Task: estimate the DFT (r2SCAN) result for a Ga atom (bonded to 5 O; 3.52 Å from the defect) at an O vacancy with one H 3.0 Å away (charge -1; as H on metal; the missing O was bonded to 3 Ga; the metals nearest to the vacant site are Ga at 1.0 Å, Ga at 1.8 Å, Ga at 2.5 Å, Ga at 3.0 Å and Ga at 3.2 Å) in amorphous Ga2O3 (remark: such values missed their lab check; a learned potential made the glass; metals trap two of the electrons; includes a lasting rearrangement of the glass).
Answer: ⁷¹Ga C_Q -22.3 MHz and EFG asymmetry parameter η 0.20

Task: estimate the LAK on r2SCAN geometries result for a Ga atom (bonded to 4 O and 1 H; to 4 O without the defect; 1.76 Å from the defect) at an O vacancy with one H 2.2 Å away (charge -1; as H on metal; the missing O was bonded to 2 Ga and 1 Zn; the metals nearest to the vacant site are Ga at 1.4 Å, Ga at 1.6 Å, Zn at 2.4 Å, Ga at 2.7 Å and Zn at 3.1 Å) in amorphous Ga-Zn-O with Ga:Zn = 5:1 (remark: such values missed their lab check; a learned potential made the glass; metals trap two of the electrons).
Answer: ⁷¹Ga C_Q 24.6 MHz

Q: What does HSE06 on r2SCAN geometries give for a Ga atom (bonded to 4 O; 2.83 Å from the defect) at an O vacancy (charge +2; the missing O was bonded to 2 Ga and 1 Zn; nearest metals Zn at 1.9 Å, Ga at 2.5 Å, Ga at 2.8 Å, Ga at 2.8 Å and Ga at 3.2 Å) in amorphous Ga-Zn-O with Ga:Zn = 2:1 (remark: such values missed their lab check; a learned potential made the glass)?
A: The ⁷¹Ga C_Q is -12.6 MHz.

Q: What does DFT (r2SCAN) give for a Ga atom (neighbours O at 1.82, 1.82, 1.87 and 1.87 Å; nearest metal Ga at 2.88 Å; 3.35 Å from the defect) at interstitial H (charge +1; as a hydroxyl; nearest metals Ga at 2.5 Å, Ga at 2.6 Å, In at 2.7 Å, Ga at 3.2 Å and Ga at 3.4 Å) in amorphous In-Ga-O with In:Ga = 1:5 (remark: such values missed their lab check; a learned potential made the glass; includes a lasting rearrangement of the glass)?
A: The ⁷¹Ga C_Q is -20.4 MHz and the EFG asymmetry parameter η is 0.73.

Task: estimate the DFT (r2SCAN) result for a Ga atom (bonded to 4 O; 2.45 Å from the defect) at interstitial H (charge -1; as a hydroxyl; nearest metals Ga at 2.5 Å, Zn at 2.6 Å, Ga at 2.7 Å, Zn at 2.7 Å and Zn at 2.7 Å) in amorphous Ga-Zn-O with Ga:Zn = 1:2 (remark: such values missed their lab check; a learned potential made the glass; metals trap two of the electrons, and in HSE06 such forms are almost never as stable as charge +1).
Answer: ⁷¹Ga C_Q 16.2 MHz and EFG asymmetry parameter η 0.38

Q: What does LAK on r2SCAN geometries give for a Ga atom (bonded to 4 O; 3.02 Å from the defect) at interstitial H (charge +1; as a hydroxyl; nearest metals Ga at 2.4 Å, Zn at 2.4 Å, Ga at 3.0 Å, Zn at 3.1 Å and Zn at 3.5 Å) in amorphous Ga-Zn oxide (Ga:Zn = 1:1) (remark: such values missed their lab check; a learned potential made the glass; the sign means little, as η is near 1)?
A: The ⁷¹Ga C_Q is -11.9 MHz.

Q: What does HSE06 on r2SCAN geometries give for a Ga atom (bonded to 4 O; 3.47 Å from the defect) at an O vacancy holding one H (charge -1; as H on metal; the missing O was bonded to 1 In and 2 Ga; nearest metals Ga at 1.7 Å, Ga at 2.1 Å, Ga at 2.5 Å, In at 3.2 Å and In at 3.4 Å) in a-InGaZnO (In:Ga:Zn = 1:2:1) (remark: such values missed their lab check; a learned potential made the glass; metals trap two of the electrons, and in HSE06 such forms are almost never as stable as charge +1; includes a lasting rearrangement of the glass)?
A: The ⁷¹Ga C_Q is 18.2 MHz.

Task: estimate the HSE06 on r2SCAN geometries result for a Ga atom (bonded to 4 O; to 5 O without the defect; 3.53 Å from the defect) at interstitial H (charge -1; as a hydroxyl; nearest metals In at 2.6 Å, Ga at 2.8 Å, In at 2.9 Å, Ga at 3.0 Å and In at 3.1 Å) in amorphous In-Ga-Zn oxide (In:Ga:Zn = 2:3:1) (remark: such values missed their lab check; a learned potential made the glass; metals trap two of the electrons, and in HSE06 such forms are almost never as stable as charge +1; includes a lasting rearrangement of the glass; the sign means little, as η is near 1).
Answer: ⁷¹Ga C_Q -17.0 MHz

Task: estimate the DFT (r2SCAN) result for a Ga atom (bonded to 4 O at 1.84 to 1.95 Å) in amorphous In-Ga-Zn oxide (In:Ga:Zn = 1:1:2) (defect-free, quenched sample 8) (remark: such values missed their lab check; a learned potential made the glass).
Answer: ⁷¹Ga C_Q -20.7 MHz and EFG asymmetry parameter η 0.37

Task: estimate the LAK on r2SCAN geometries result for a Ga atom (bonded to 4 O; to 5 O without the defect; 2.70 Å from the defect) at an O vacancy holding two H (charge +2; as one H on metal and a hydroxyl; the missing O was bonded to 2 In and 1 Ga; nearest metals Ga at 1.9 Å, In at 2.3 Å, In at 2.4 Å, In at 3.4 Å and Ga at 3.5 Å) in amorphous In-Ga-O with In:Ga = 1:2 (remark: such values missed their lab check; a learned potential made the glass; includes a lasting rearrangement of the glass; the sign means little, as η is near 1).
Answer: ⁷¹Ga C_Q 29.0 MHz

Task: estimate the DFT (r2SCAN) result for a Ga atom (neighbours O at 1.81, 1.83 and 1.91 Å; H at 1.58 Å; nearest metal Ga at 3.02 Å; 1.58 Å from the defect) at an O vacancy holding one H (charge -1; as H on metal; the missing O was bonded to 1 In, 2 Ga and 1 Zn; nearest metals Ga at 1.7 Å, Zn at 2.1 Å, In at 2.3 Å, Ga at 2.6 Å and Ga at 3.4 Å) in a-InGaZnO (In:Ga:Zn = 1:4:1) (remark: such values missed their lab check; a learned potential made the glass; metals trap two of the electrons, and in HSE06 such forms are almost never as stable as charge +1; includes a lasting rearrangement of the glass).
Answer: ⁷¹Ga C_Q 13.7 MHz and EFG asymmetry parameter η 0.76

Q: What does LAK on r2SCAN geometries give for a Ga atom (bonded to 4 O; 3.99 Å from the defect) at an O vacancy with one H 2.3 Å away (charge +1; as H on metal; the missing O was bonded to 1 In, 1 Ga and 2 Zn; the metals nearest to the vacant site are Ga at 2.0 Å, Zn at 2.2 Å, Zn at 2.4 Å, In at 3.0 Å and Ga at 3.1 Å) in amorphous InGaZnO4 (remark: such values missed their lab check; a learned potential made the glass)?
A: The ⁷¹Ga C_Q is -14.5 MHz.

Q: What does LAK on r2SCAN geometries give for a Ga atom (bonded to 4 O; 3.72 Å from the defect) at an O vacancy holding two H (charge 0; as two H on metals; the missing O was bonded to 2 In and 1 Ga; nearest metals Ga at 1.7 Å, In at 2.2 Å, In at 2.2 Å, In at 3.6 Å and Ga at 3.7 Å) in amorphous In-Ga oxide (In:Ga = 1:1) (remark: such values missed their lab check; a learned potential made the glass; the sign means little, as η is near 1)?
A: The ⁷¹Ga C_Q is 19.1 MHz.

Task: estimate the HSE06 on r2SCAN geometries result for a Ga atom (bonded to 4 O at 1.81 to 1.97 Å) in a-InGaZnO (In:Ga:Zn = 2:1:3) (defect-free quenched configuration #7) (remark: such values missed their lab check; a learned potential made the glass; the sign means little, as η is near 1).
Answer: ⁷¹Ga C_Q 23.7 MHz

Task: estimate the DFT (r2SCAN) result for a Ga atom (bonded to 4 O; 3.00 Å from the defect) at interstitial H (charge -1; as H on metal; nearest metals Zn at 1.8 Å, In at 1.9 Å, Ga at 2.6 Å, Ga at 3.0 Å and In at 3.0 Å) in a-InGaZnO (In:Ga:Zn = 3:2:1) (remark: such values missed their lab check; a learned potential made the glass; usually not the lowest form at this charge).
Answer: ⁷¹Ga C_Q -8.7 MHz and EFG asymmetry parameter η 0.88